a calculation of effective masses (r2SCAN on HSE06's structure, without spin-orbit coupling) predicts that KBiO₂ [C2/c, no. 15] has an abs(E_v↑ − E_v↓) of 0.00 eV.